Relaxed structures from a DFT study of interstitial Li at the coherent twin boundary on (111) in GaP (F-43m); a rotation twin

They can include metastable forms, forms that only their symmetry keeps from distorting, and reference structures, such as a clean host or a free molecule. Many lattices were held, and may come from another functional. Learned potentials proposed many of the starting structures, and made any amorphous part.

A periodic cell with the fault and a point defect at one site (144 Ga, 1 Li and 144 P atoms, charge +1), relaxed in r2SCAN:
289
Lattice="11.5961 -6.695 0 0 13.3901 0 0 0 37.8991" pbc="T T T"
P 11.586 -6.69 2.347
P 3.871 -0.001 2.325
P 7.752 0.005 2.347
P 1.926 3.359 2.348
P 5.816 3.358 2.348
P 1.936 10.026 2.348
P 5.807 10.026 2.348
P 9.67 -3.349 2.352
P 9.668 3.347 2.352
P 0.005 6.695 2.354
P 3.872 6.696 2.353
P 7.736 6.695 2.353
Ga 7.745 -4.468 3.145
Ga 5.849 -1.142 3.11
Ga 9.677 -1.121 3.144
Ga 0.004 2.233 3.144
Ga 7.74 2.233 3.145
Ga 11.594 2.227 3.144
Ga 3.872 2.283 3.11
Ga 1.939 5.59 3.145
Ga 5.804 5.588 3.145
Ga 9.661 5.574 3.144
Ga 3.872 8.923 3.145
Ga 1.893 12.248 3.109
Li 3.869 -0.002 4.724
P 11.588 -4.455 5.512
P 5.828 -1.131 5.526
P 9.673 -1.112 5.513
P 7.751 2.241 5.513
P 3.872 2.261 5.526
P 1.932 5.581 5.513
P 5.809 5.581 5.514
P 9.664 5.584 5.512
P 0.007 8.92 5.513
P 3.871 8.91 5.513
P 7.735 8.921 5.514
P 1.912 12.26 5.526
Ga 9.665 -5.58 6.318
Ga 7.779 -2.257 6.332
Ga 1.895 1.142 6.347
Ga 5.848 1.141 6.347
Ga 9.673 1.114 6.318
Ga 11.557 4.438 6.331
Ga 0.004 4.468 6.318
Ga 3.87 4.514 6.332
Ga 7.737 4.469 6.319
Ga 1.935 7.808 6.319
Ga 5.807 7.808 6.319
Ga 3.869 11.109 6.348
P 9.666 -5.578 8.677
P 3.869 -2.235 8.693
P 7.735 -2.232 8.684
P 1.934 1.117 8.692
P 5.805 1.118 8.692
P 9.669 1.117 8.677
P 0.002 4.464 8.677
P 3.869 4.463 8.684
P 7.736 4.465 8.677
P 1.936 7.809 8.678
P 5.802 7.808 8.678
P 0.004 11.158 8.683
Ga 9.67 -3.349 9.481
Ga 3.869 0 9.482
Ga 7.743 0.001 9.484
Ga 9.664 3.346 9.481
Ga 1.932 3.354 9.484
Ga 5.806 3.355 9.483
Ga 0.003 6.695 9.478
Ga 3.868 6.698 9.482
Ga 7.735 6.696 9.48
Ga 11.592 6.695 9.483
Ga 1.932 10.035 9.484
Ga 5.805 10.035 9.483
P 0 6.696 11.849
P 5.799 -3.348 11.852
P 9.664 -3.347 11.851
P -0.001 0 11.852
P 3.866 0.001 11.851
P 7.732 0 11.852
P 1.933 3.349 11.852
P 5.798 3.35 11.852
P 9.663 3.348 11.851
P 3.865 6.697 11.851
P 7.731 6.696 11.85
P 1.932 10.043 11.853
Ga 9.662 -5.578 12.646
Ga 3.865 -2.232 12.645
Ga 7.731 -2.232 12.646
Ga 11.595 -2.23 12.645
Ga 1.931 1.117 12.645
Ga 5.799 1.118 12.645
Ga 9.664 1.117 12.645
Ga 3.865 4.466 12.646
Ga 7.73 4.465 12.646
Ga 11.594 4.464 12.646
Ga 1.931 7.81 12.646
Ga 5.798 7.811 12.646
P 9.66 -5.578 15.004
P 3.863 -2.231 15.004
P 7.728 -2.231 15.004
P 11.593 -2.23 15.004
P 1.93 1.117 15.003
P 5.795 1.117 15.003
P 9.661 1.117 15.004
P 3.862 4.465 15.005
P 7.728 4.464 15.004
P 11.593 4.464 15.004
P 1.93 7.812 15.004
P 5.795 7.812 15.004
Ga 7.727 -4.462 15.794
Ga 11.593 -4.462 15.794
Ga 1.929 -1.115 15.794
Ga 5.795 -1.115 15.794
Ga 9.66 -1.115 15.795
Ga 3.862 2.233 15.794
Ga 7.728 2.233 15.794
Ga 11.593 2.233 15.795
Ga 1.929 5.58 15.794
Ga 5.795 5.58 15.795
Ga 9.66 5.58 15.794
Ga 3.862 8.928 15.794
P 11.591 -4.462 18.156
P 5.793 -1.115 18.156
P 9.658 -1.114 18.156
P 3.86 2.233 18.156
P 7.725 2.233 18.155
P 11.59 2.233 18.156
P 1.927 5.581 18.156
P 5.792 5.58 18.156
P 9.658 5.581 18.156
P 3.86 8.928 18.156
P 7.725 8.928 18.156
P 1.927 12.276 18.155
Ga 9.658 -3.346 18.945
Ga 3.86 0.001 18.945
Ga 7.725 0.001 18.944
Ga 11.591 0.001 18.946
Ga 1.927 3.349 18.944
Ga 5.792 3.348 18.946
Ga 9.658 3.349 18.944
Ga 3.859 6.696 18.945
Ga 7.725 6.696 18.944
Ga 11.59 6.696 18.945
Ga 1.926 10.044 18.944
Ga 5.792 10.043 18.946
P 9.656 -3.347 21.308
P 3.858 0 21.309
P 7.723 0.001 21.308
P 11.589 0.001 21.31
P 1.925 3.348 21.308
P 5.791 3.348 21.309
P 9.656 3.348 21.308
P 3.858 6.695 21.309
P 7.723 6.695 21.307
P 11.589 6.696 21.309
P 1.925 10.043 21.308
P 5.791 10.043 21.309
Ga 7.724 -2.231 22.096
Ga 11.588 -2.232 22.096
Ga 1.925 1.116 22.096
Ga 5.79 1.116 22.096
Ga 9.656 1.116 22.096
Ga 3.858 4.463 22.096
Ga 7.724 4.464 22.096
Ga 11.588 4.464 22.095
Ga 1.926 7.811 22.096
Ga 5.79 7.811 22.096
Ga 9.656 7.811 22.096
Ga 3.858 11.159 22.096
P 7.725 -2.232 24.462
P 11.59 -2.232 24.462
P 1.927 1.116 24.462
P 5.792 1.116 24.462
P 9.658 1.116 24.462
P 3.859 4.463 24.462
P 7.725 4.463 24.462
P 11.59 4.463 24.461
P 1.927 7.81 24.462
P 5.792 7.811 24.461
P 9.658 7.811 24.461
P 3.86 11.158 24.462
Ga 11.59 -4.463 25.247
Ga 5.792 -1.116 25.247
Ga 9.658 -1.116 25.247
Ga 3.859 2.231 25.247
Ga 7.725 2.231 25.247
Ga 11.59 2.232 25.247
Ga 1.927 5.579 25.247
Ga 5.792 5.579 25.247
Ga 9.658 5.579 25.247
Ga 3.859 8.926 25.247
Ga 7.725 8.926 25.247
Ga 1.927 12.274 25.247
P 7.728 -4.463 27.614
P 11.594 -4.463 27.614
P 1.93 -1.115 27.613
P 5.796 -1.116 27.614
P 9.661 -1.116 27.614
P 3.863 2.232 27.614
P 7.728 2.232 27.614
P 11.594 2.232 27.613
P 1.93 5.58 27.614
P 5.796 5.579 27.614
P 9.661 5.579 27.613
P 3.863 8.927 27.613
Ga 11.594 -6.695 28.403
Ga 5.796 -3.347 28.403
Ga 9.662 -3.347 28.403
Ga 3.864 0 28.403
Ga 7.729 0 28.402
Ga 11.594 0 28.403
Ga 1.931 3.348 28.403
Ga 5.796 3.347 28.403
Ga 9.661 3.348 28.402
Ga 3.864 6.695 28.403
Ga 7.729 6.695 28.403
Ga 1.931 10.043 28.402
P 5.799 -3.347 30.785
P 9.664 -3.347 30.784
P 0.001 0 30.785
P 3.866 0 30.785
P 7.732 0 30.784
P 1.934 3.348 30.784
P 5.799 3.348 30.785
P 9.665 3.348 30.784
P 0.001 6.695 30.785
P 3.866 6.695 30.784
P 7.732 6.695 30.784
P 1.934 10.043 30.784
Ga 7.732 -4.463 31.569
Ga 1.934 -1.116 31.568
Ga 5.8 -1.115 31.568
Ga 9.665 -1.115 31.569
Ga 0.001 2.232 31.569
Ga 3.867 2.232 31.569
Ga 7.733 2.232 31.568
Ga 1.934 5.579 31.569
Ga 5.8 5.58 31.569
Ga 9.665 5.579 31.569
Ga 0.002 8.927 31.569
Ga 3.867 8.927 31.568
P 7.733 -4.463 33.939
P 1.935 -1.116 33.939
P 5.802 -1.117 33.939
P 9.667 -1.115 33.939
P 0.002 2.232 33.939
P 3.869 2.232 33.939
P 7.735 2.232 33.939
P 1.936 5.579 33.939
P 5.801 5.579 33.939
P 9.667 5.579 33.939
P 0.004 8.926 33.939
P 3.869 8.925 33.939
Ga 9.666 -5.579 34.72
Ga 3.868 -2.233 34.716
Ga 7.736 -2.232 34.72
Ga 1.935 1.117 34.716
Ga 5.803 1.116 34.716
Ga 9.668 1.116 34.72
Ga 0.003 4.464 34.721
Ga 3.869 4.465 34.72
Ga 7.735 4.464 34.72
Ga 1.936 7.811 34.721
Ga 5.802 7.81 34.72
Ga 0.003 11.158 34.72
P 9.665 -5.579 37.093
P 7.737 -2.233 37.093
P 1.93 1.12 37.092
P 5.809 1.12 37.092
P 9.669 1.117 37.093
P 0.002 4.465 37.094
P 3.869 4.465 37.093
P 7.736 4.465 37.093
P 1.937 7.809 37.094
P 5.802 7.808 37.093
P 0.002 11.157 37.094
P 3.87 11.15 37.093
Ga 3.87 0 37.826
Ga 5.808 -3.352 37.872
Ga 9.669 -3.349 37.878
Ga 7.74 -0.002 37.872
Ga 9.665 3.347 37.878
Ga 1.936 3.354 37.873
Ga 5.802 3.353 37.872
Ga 0.004 6.696 37.88
Ga 3.869 6.697 37.879
Ga 7.734 6.695 37.879
Ga 11.594 6.693 37.872
Ga 1.932 10.039 37.873

A periodic cell with the fault and a point defect at one site (144 Ga, 1 Li and 144 P atoms, charge +1), relaxed in r2SCAN:
289
Lattice="11.5961 -6.695 0 0 13.3901 0 0 0 37.8991" pbc="T T T"
P 9.662 -3.348 2.347
P 3.864 -0.001 2.347
P 7.729 -0.001 2.347
P 11.595 0 2.348
P 1.931 3.347 2.347
P 5.797 3.347 2.348
P 9.662 3.347 2.347
P 3.864 6.695 2.348
P 7.729 6.694 2.347
P 11.595 6.694 2.348
P 1.932 10.042 2.347
P 5.797 10.042 2.348
Ga 7.73 -4.464 3.13
Ga 11.595 -4.463 3.13
Ga 5.797 -1.116 3.13
Ga 9.662 -1.116 3.13
Ga 3.864 2.231 3.13
Ga 7.73 2.231 3.13
Ga 11.595 2.232 3.13
Ga 1.931 5.579 3.13
Ga 5.797 5.579 3.13
Ga 9.662 5.579 3.13
Ga 3.864 8.926 3.13
Ga 1.932 12.273 3.13
P 11.593 -4.463 5.502
P 5.795 -1.117 5.502
P 9.66 -1.116 5.501
P 3.862 2.232 5.502
P 7.728 2.232 5.502
P 11.593 2.232 5.501
P 1.928 5.58 5.502
P 5.795 5.579 5.502
P 9.662 5.58 5.502
P 3.862 8.927 5.502
P 7.728 8.927 5.502
P 1.93 12.274 5.501
Ga 9.66 -5.578 6.283
Ga 7.729 -2.232 6.283
Ga 11.592 -2.232 6.283
Ga 1.929 1.115 6.282
Ga 5.795 1.114 6.279
Ga 9.661 1.116 6.282
Ga 3.86 4.464 6.279
Ga 7.729 4.465 6.279
Ga 11.594 4.463 6.283
Ga 1.93 7.812 6.283
Ga 5.795 7.812 6.282
Ga 3.862 11.158 6.284
P 9.662 -5.578 8.655
P 7.727 -2.233 8.655
P 11.59 -2.231 8.655
P 1.928 1.115 8.654
P 5.794 1.109 8.655
P 9.662 1.115 8.654
P 3.855 4.468 8.655
P 7.734 4.467 8.655
P 11.594 4.464 8.655
P 1.927 7.812 8.655
P 5.795 7.813 8.654
P 3.861 11.157 8.655
Ga 5.794 -3.346 9.444
Ga 9.659 -3.347 9.445
Ga 3.857 -0.003 9.44
Ga 7.732 -0.003 9.439
Ga 11.593 0 9.444
Ga 1.923 3.345 9.439
Ga 5.794 3.348 9.394
Ga 9.665 3.345 9.439
Ga 3.861 6.702 9.439
Ga 7.728 6.701 9.44
Ga 11.592 6.695 9.444
Ga 1.929 10.043 9.445
P 9.657 -3.348 11.829
P 3.847 -0.011 11.825
P 7.737 -0.01 11.825
P 11.589 0 11.829
P 1.911 3.342 11.824
P 5.791 3.348 11.804
P 9.673 3.341 11.825
P 3.856 6.712 11.824
P 7.728 6.711 11.825
P 11.592 6.696 11.829
P 1.926 10.043 11.83
P 5.792 10.042 11.829
Ga 9.666 -5.574 12.623
Ga 7.725 -2.241 12.623
Ga 11.581 -2.227 12.622
Ga 1.924 1.114 12.624
Ga 5.792 1.064 12.588
Ga 9.66 1.113 12.624
Ga 3.812 4.491 12.588
Ga 7.769 4.489 12.589
Ga 1.918 7.816 12.623
Ga 5.792 7.815 12.623
Ga 3.859 11.148 12.622
Ga 0.001 11.163 12.623
Li 5.778 3.351 14.201
P 9.655 -5.574 14.989
P 7.729 -2.234 14.989
P 11.584 -2.237 14.989
P 1.911 1.107 14.99
P 5.79 1.087 15.002
P 9.671 1.107 14.99
P 3.829 4.48 15.003
P 7.747 4.477 15.002
P 11.593 4.459 14.99
P 1.927 7.817 14.989
P 5.791 7.828 14.989
P 3.852 11.156 14.989
Ga 7.727 -4.461 15.795
Ga 11.584 -4.462 15.796
Ga 5.79 -1.166 15.807
Ga 9.656 -1.122 15.795
Ga 3.814 2.207 15.824
Ga 7.766 2.206 15.822
Ga 11.593 2.233 15.795
Ga 1.879 5.605 15.809
Ga 5.789 5.63 15.823
Ga 9.698 5.604 15.807
Ga 3.854 8.929 15.795
Ga 1.924 12.269 15.795
P 11.588 -4.466 18.155
P 5.792 -1.118 18.161
P 9.659 -1.12 18.155
P 3.857 2.228 18.17
P 7.727 2.227 18.169
P 11.592 2.229 18.155
P 1.926 5.577 18.162
P 5.792 5.58 18.17
P 9.657 5.577 18.161
P 3.858 8.927 18.154
P 7.725 8.927 18.154
P 1.925 12.271 18.155
Ga 9.657 -3.35 18.952
Ga 3.855 -0.01 18.955
Ga 7.729 -0.01 18.955
Ga 11.587 -0.001 18.954
Ga 1.918 3.345 18.956
Ga 5.792 3.345 18.953
Ga 9.665 3.344 18.955
Ga 3.855 6.7 18.955
Ga 7.728 6.7 18.955
Ga 11.592 6.694 18.953
Ga 1.926 10.04 18.952
Ga 5.792 10.037 18.953
P 9.658 -3.352 21.311
P 3.86 -0.005 21.313
P 7.726 -0.005 21.313
P 11.591 -0.004 21.312
P 1.926 3.344 21.313
P 5.793 3.344 21.311
P 9.659 3.344 21.313
P 3.859 6.692 21.313
P 7.726 6.692 21.313
P 11.591 6.691 21.312
P 1.927 10.039 21.311
P 5.793 10.039 21.312
Ga 7.726 -2.237 22.105
Ga 11.589 -2.235 22.105
Ga 1.927 1.112 22.104
Ga 5.793 1.111 22.104
Ga 9.658 1.111 22.105
Ga 3.859 4.46 22.104
Ga 7.726 4.46 22.104
Ga 11.592 4.46 22.105
Ga 1.926 7.808 22.105
Ga 5.792 7.808 22.105
Ga 9.659 7.808 22.105
Ga 3.859 11.153 22.105
P 7.727 -2.237 24.465
P 11.592 -2.236 24.465
P 1.929 1.111 24.465
P 5.794 1.111 24.464
P 9.66 1.111 24.465
P 3.862 4.459 24.464
P 7.727 4.459 24.464
P 11.593 4.459 24.465
P 1.928 7.806 24.465
P 5.794 7.806 24.465
P 9.66 7.806 24.465
P 3.862 11.153 24.465
Ga 11.593 -4.468 25.256
Ga 5.794 -1.121 25.255
Ga 9.659 -1.121 25.256
Ga 3.862 2.226 25.255
Ga 7.727 2.227 25.255
Ga 11.592 2.227 25.256
Ga 1.929 5.574 25.255
Ga 5.794 5.575 25.255
Ga 9.66 5.574 25.255
Ga 3.861 8.921 25.256
Ga 7.727 8.921 25.255
Ga 1.929 12.269 25.255
P 5.798 -1.12 27.616
P 9.663 -1.12 27.616
P 0 2.227 27.617
P 3.865 2.227 27.615
P 7.73 2.228 27.615
P 1.932 5.575 27.616
P 5.797 5.575 27.616
P 9.662 5.575 27.616
P -0.001 8.922 27.617
P 3.864 8.923 27.616
P 7.73 8.923 27.616
P 1.932 12.271 27.616
Ga 9.663 -3.352 28.41
Ga 3.865 -0.004 28.41
Ga 7.73 -0.004 28.409
Ga 1.933 3.344 28.41
Ga 5.797 3.343 28.41
Ga 9.663 3.344 28.41
Ga -0.001 6.69 28.41
Ga 3.865 6.691 28.41
Ga 7.73 6.691 28.41
Ga 1.932 10.039 28.41
Ga 5.797 10.038 28.41
Ga -0.001 13.386 28.41
P 9.664 -3.352 30.786
P 3.866 -0.004 30.785
P 7.732 -0.004 30.785
P 1.934 3.343 30.785
P 5.799 3.343 30.786
P 9.664 3.343 30.786
P 0.001 6.691 30.786
P 3.866 6.691 30.786
P 7.731 6.691 30.785
P 1.933 10.038 30.786
P 5.799 10.038 30.786
P 0.001 13.386 30.786
Ga 5.799 -1.12 31.575
Ga 9.665 -1.12 31.575
Ga 0.001 2.228 31.575
Ga 3.866 2.228 31.575
Ga 7.732 2.227 31.575
Ga 1.934 5.575 31.575
Ga 5.799 5.575 31.575
Ga 9.664 5.575 31.576
Ga 0.001 8.923 31.575
Ga 3.866 8.923 31.575
Ga 7.732 8.922 31.575
Ga 1.934 12.27 31.576
P 5.799 -1.119 33.94
P 9.664 -1.119 33.94
P 0.001 2.229 33.94
P 3.866 2.229 33.94
P 7.732 2.229 33.94
P 1.934 5.576 33.94
P 5.799 5.576 33.94
P 9.664 5.576 33.94
P 0.001 8.924 33.94
P 3.866 8.924 33.94
P 7.732 8.924 33.94
P 1.934 12.272 33.94
Ga 7.732 -2.234 34.725
Ga 1.934 1.113 34.725
Ga 5.799 1.113 34.725
Ga 9.664 1.113 34.725
Ga 0.001 4.46 34.725
Ga 3.866 4.461 34.726
Ga 7.732 4.461 34.725
Ga 1.934 7.808 34.725
Ga 5.799 7.808 34.725
Ga 9.664 7.808 34.726
Ga 0.001 11.156 34.725
Ga 3.866 11.156 34.725
P 3.866 -2.233 37.093
P 7.731 -2.233 37.093
P 1.932 1.115 37.093
P 5.798 1.115 37.093
P 9.663 1.115 37.093
P 0 4.463 37.093
P 3.865 4.463 37.093
P 7.73 4.462 37.093
P 1.932 7.81 37.093
P 5.798 7.81 37.093
P 9.663 7.81 37.093
P 0 11.157 37.093
Ga 5.798 -3.348 37.878
Ga 9.663 -3.348 37.877
Ga 0 -0.001 37.877
Ga 3.865 0 37.877
Ga 7.731 -0.001 37.877
Ga 1.932 3.347 37.877
Ga 5.797 3.347 37.877
Ga 9.663 3.347 37.876
Ga 0 6.694 37.877
Ga 3.865 6.695 37.877
Ga 7.73 6.694 37.877
Ga 1.933 10.042 37.877

A periodic cell with the fault and a point defect at one site (144 Ga, 1 Li and 144 P atoms, charge +1), relaxed in r2SCAN:
289
Lattice="11.5961 -6.695 0 0 13.3901 0 0 0 37.8991" pbc="T T T"
P 9.66 -3.348 2.352
P 3.862 -0.001 2.352
P 7.728 -0.001 2.351
P 11.593 -0.001 2.353
P 1.93 3.347 2.352
P 5.795 3.347 2.351
P 9.66 3.347 2.352
P 3.862 6.694 2.352
P 7.728 6.694 2.352
P 11.593 6.695 2.352
P 1.93 10.042 2.352
P 5.795 10.042 2.353
Ga 11.593 -4.464 3.135
Ga 5.795 -1.117 3.135
Ga 9.661 -1.116 3.135
Ga 3.863 2.231 3.134
Ga 7.728 2.231 3.134
Ga 11.593 2.231 3.135
Ga 1.93 5.578 3.135
Ga 5.795 5.578 3.134
Ga 9.661 5.579 3.134
Ga 3.863 8.926 3.135
Ga 7.728 8.925 3.135
Ga 1.93 12.273 3.135
P 11.595 -4.464 5.507
P 5.797 -1.117 5.506
P 9.662 -1.117 5.506
P 3.866 2.231 5.506
P 7.729 2.23 5.505
P 11.595 2.229 5.507
P 1.931 5.578 5.506
P 5.797 5.578 5.506
P 9.662 5.578 5.507
P 3.864 8.925 5.506
P 7.728 8.926 5.507
P 1.932 12.273 5.507
Ga 7.73 -2.232 6.288
Ga 11.595 -2.232 6.287
Ga 1.934 1.115 6.283
Ga 5.798 1.114 6.288
Ga 9.661 1.114 6.288
Ga 3.864 4.463 6.288
Ga 7.729 4.462 6.287
Ga 1.933 7.809 6.288
Ga 5.796 7.809 6.288
Ga 9.661 7.811 6.284
Ga -0.001 11.155 6.284
Ga 3.865 11.156 6.287
P 9.657 -5.576 8.66
P 3.868 -2.234 8.659
P 7.729 -2.232 8.66
P 1.94 1.119 8.659
P 5.8 1.116 8.659
P 9.664 1.113 8.66
P 0 4.465 8.659
P 3.868 4.463 8.66
P 7.729 4.461 8.659
P 1.933 7.808 8.66
P 5.797 7.81 8.66
P 0.001 11.149 8.66
Ga 9.664 -3.342 9.444
Ga 0.001 -0.001 9.398
Ga 3.872 -0.004 9.444
Ga 5.798 3.346 9.449
Ga 9.659 3.343 9.444
Ga 1.934 3.353 9.444
Ga 0 6.695 9.45
Ga 7.726 6.691 9.444
Ga 1.939 10.038 9.445
Ga 5.8 -3.349 9.45
Ga 7.731 -0.001 9.45
Ga 3.866 6.694 9.451
P 5.8 -3.348 11.835
P 9.664 -3.332 11.83
P 0.004 0 11.808
P 3.884 -0.007 11.83
P 7.734 -0.001 11.835
P 5.802 3.347 11.835
P 9.654 3.336 11.83
P 1.939 3.364 11.83
P 0.003 6.693 11.835
P 3.868 6.694 11.835
P 7.718 6.688 11.83
P 1.948 10.031 11.831
Ga 9.622 -5.555 12.595
Ga 3.871 -2.234 12.63
Ga 7.725 -2.228 12.628
Ga 1.982 1.142 12.594
Ga 5.809 1.12 12.628
Ga 9.666 1.105 12.628
Ga 0.003 4.466 12.63
Ga 3.877 4.467 12.628
Ga 7.73 4.46 12.63
Ga 1.936 7.8 12.628
Ga 5.793 7.815 12.628
Ga 0.003 11.107 12.595
Li 0.016 0.005 14.204
P 9.644 -5.566 15.008
P 3.885 -2.241 14.996
P 7.737 -2.226 14.995
P 1.965 1.132 15.009
P 5.807 1.111 14.995
P 9.662 1.114 14.995
P 0.004 4.48 14.996
P 3.869 4.47 14.996
P 7.72 4.455 14.996
P 1.943 7.809 14.995
P 5.798 7.807 14.995
P 0.004 11.13 15.008
Ga 7.693 -4.438 15.814
Ga 1.981 -1.141 15.83
Ga 5.807 -1.115 15.801
Ga 9.664 -1.113 15.801
Ga 7.735 2.226 15.801
Ga 0.005 2.282 15.83
Ga 3.915 2.258 15.815
Ga 1.94 5.582 15.801
Ga 5.798 5.581 15.801
Ga 9.625 5.554 15.829
Ga 0.004 8.877 15.814
Ga 3.87 8.922 15.801
P 7.733 -4.463 18.168
P 1.938 -1.117 18.177
P 5.803 -1.116 18.161
P 9.666 -1.114 18.161
P 0.003 2.235 18.176
P 3.868 2.232 18.168
P 7.732 2.23 18.161
P 1.936 5.582 18.161
P 5.799 5.579 18.161
P 9.663 5.578 18.176
P 0.003 8.927 18.168
P 3.87 8.925 18.161
Ga 5.798 -3.346 18.96
Ga 9.662 -3.34 18.962
Ga 0.002 0 18.961
Ga 3.876 0 18.962
Ga 7.733 0 18.959
Ga 5.804 3.349 18.96
Ga 9.661 3.341 18.962
Ga 1.939 3.355 18.962
Ga 0.003 6.692 18.96
Ga 3.868 6.695 18.96
Ga 7.725 6.695 18.963
Ga 1.939 10.036 18.962
P 5.8 -3.346 21.318
P 9.665 -3.346 21.32
P 0.002 0.001 21.319
P 3.868 0.002 21.32
P 7.733 0.001 21.318
P 1.936 3.35 21.32
P 5.8 3.349 21.318
P 9.665 3.348 21.32
P 0.002 6.696 21.318
P 3.867 6.696 21.318
P 7.732 6.697 21.32
P 1.935 10.043 21.32
Ga 9.665 -5.578 22.111
Ga 3.867 -2.231 22.111
Ga 7.731 -2.23 22.111
Ga 1.935 1.118 22.111
Ga 5.801 1.118 22.111
Ga 9.665 1.116 22.111
Ga 0.002 4.465 22.111
Ga 3.868 4.465 22.112
Ga 7.732 4.464 22.111
Ga 1.935 7.811 22.112
Ga 5.798 7.813 22.112
Ga 0.002 11.159 22.111
P 9.664 -5.577 24.471
P 3.866 -2.23 24.471
P 7.731 -2.23 24.471
P 1.933 1.118 24.471
P 5.799 1.118 24.471
P 9.664 1.118 24.471
P 0.001 4.465 24.471
P 3.866 4.465 24.471
P 7.731 4.465 24.471
P 1.934 7.813 24.471
P 5.799 7.813 24.471
P 0.001 11.161 24.471
Ga 7.731 -4.461 25.261
Ga 1.933 -1.114 25.261
Ga 5.799 -1.114 25.262
Ga 9.664 -1.114 25.262
Ga 0 2.234 25.261
Ga 3.866 2.233 25.262
Ga 7.732 2.233 25.262
Ga 1.933 5.581 25.262
Ga 5.799 5.581 25.262
Ga 9.664 5.581 25.262
Ga 0.001 8.929 25.261
Ga 3.865 8.928 25.262
P 7.73 -4.462 27.622
P 1.932 -1.114 27.622
P 5.797 -1.115 27.622
P 9.663 -1.115 27.622
P -0.001 2.233 27.622
P 3.865 2.233 27.622
P 7.73 2.233 27.622
P 1.932 5.581 27.622
P 5.797 5.58 27.622
P 9.663 5.581 27.622
P -0.001 8.928 27.622
P 3.865 8.928 27.623
Ga 5.797 -3.346 28.418
Ga 9.662 -3.346 28.416
Ga -0.001 0.001 28.417
Ga 3.864 0.001 28.416
Ga 7.73 0.001 28.416
Ga 1.931 3.349 28.416
Ga 5.797 3.349 28.417
Ga 9.662 3.349 28.415
Ga -0.001 6.696 28.417
Ga 3.864 6.696 28.416
Ga 7.729 6.696 28.416
Ga 1.931 10.044 28.416
P 11.594 -6.694 30.792
P 5.795 -3.347 30.793
P 9.66 -3.347 30.791
P 3.862 0.001 30.791
P 7.728 0.001 30.791
P 11.594 0.001 30.792
P 1.93 3.348 30.791
P 5.796 3.348 30.792
P 9.661 3.348 30.791
P 3.863 6.696 30.791
P 7.728 6.696 30.791
P 1.93 10.043 30.791
Ga 7.728 -4.463 31.581
Ga 11.593 -4.462 31.581
Ga 1.93 -1.115 31.581
Ga 5.795 -1.115 31.581
Ga 9.661 -1.115 31.581
Ga 3.862 2.232 31.581
Ga 7.728 2.232 31.581
Ga 11.593 2.233 31.581
Ga 1.93 5.58 31.581
Ga 5.795 5.58 31.581
Ga 9.661 5.58 31.581
Ga 3.862 8.927 31.581
P 11.591 -4.463 33.945
P 5.793 -1.116 33.945
P 9.658 -1.115 33.945
P 3.86 2.232 33.945
P 7.726 2.232 33.945
P 11.591 2.232 33.945
P 1.928 5.58 33.945
P 5.793 5.579 33.945
P 9.658 5.58 33.945
P 3.86 8.927 33.945
P 7.726 8.927 33.945
P 1.928 12.275 33.945
Ga 7.726 -2.231 34.73
Ga 11.591 -2.232 34.73
Ga 1.928 1.116 34.73
Ga 5.793 1.116 34.73
Ga 9.658 1.116 34.73
Ga 3.86 4.464 34.73
Ga 7.726 4.464 34.73
Ga 11.591 4.463 34.73
Ga 1.928 7.811 34.731
Ga 5.793 7.811 34.73
Ga 9.658 7.812 34.73
Ga 3.86 11.159 34.731
P 7.727 -2.233 37.098
P 11.593 -2.232 37.098
P 1.929 1.116 37.098
P 5.795 1.115 37.097
P 9.66 1.116 37.098
P 3.862 4.463 37.098
P 7.728 4.463 37.098
P 11.593 4.463 37.098
P 1.929 7.81 37.098
P 5.795 7.81 37.098
P 9.66 7.811 37.098
P 3.862 11.158 37.098
Ga 9.661 -3.348 37.882
Ga 3.862 0 37.882
Ga 7.728 -0.001 37.881
Ga 11.593 0 37.882
Ga 1.93 3.347 37.881
Ga 5.795 3.347 37.88
Ga 9.661 3.347 37.881
Ga 3.862 6.694 37.881
Ga 7.728 6.694 37.881
Ga 11.593 6.694 37.881
Ga 1.93 10.042 37.882
Ga 5.795 10.042 37.881
